DFT results

With RPBE, we obtain for diffusion of hafnium in bulk copper (remark: the same calculation in r2SCAN missed its lab check) an energy penalty for substitutional occupancy by Hf relative to its most stable state there of 0.00 eV and a relative energy of the substitutional Hf–vacancy pair on Cu sites, referenced to the most stable Hf state there of 0.87 eV.